{"formula": "LiCaP3O9", "sg": "P-1, #2", "xc": "r²SCAN", "average Bader volume of Li [Å³]": 3.4, "average Bader volume of Ca [Å³]": 11.9, "average Bader volume of P [Å³]": 2.8, "average Bader volume of O [Å³]": 15.8}
{"formula": "Y2GaAlGe", "sg": "Pmmn", "xc": "r²SCAN", "Al 3p orbital occupancy per atom": 2.1, "centre of gravity of the occupied Al 3p states with respect to the Fermi energy [eV]": -3.42, "Ge 4s orbital occupancy per atom": 1.3, "centre of gravity of the occupied Ge 4s states with respect to the Fermi energy [eV]": -8.34, "Ge 4p orbital occupancy per atom": 3.2, "centre of gravity of the occupied Ge 4p states with respect to the Fermi energy [eV]": -1.97}
{"formula": "Ca3Zn2Ge2", "sg": "C2/m, #12", "xc": "r²SCAN", "stiffness coefficient c11 [GPa]": 85.9, "stiffness coefficient c12 [GPa]": 23.9, "stiffness coefficient c13 [GPa]": 34.4, "stiffness coefficient c22 [GPa]": 105, "stiffness coefficient c23 [GPa]": 30.5, "stiffness coefficient c33 [GPa]": 78.7}
{"formula": "Ce3Ni2Ga2", "sg": "Pbcm, #57", "xc": "r²SCAN", "Fermi-level density of states [per eV per atom]": 1.30}